Simulation summary

F⁻-induced Si–H bond scission in the SiGe model cluster SiH(GeH3)F–H in water, associative pathway, 3 additional explicit waters, etchant concentration 1 mol/L | PBE0-D3(BJ)/SMD//B3LYP-D4 (remark: this method missed its lab check; the change with temperature is unreliable) | per-bond log10 TST rate (rate in s⁻¹) for 1 M etchant at T = 80 °C -1.8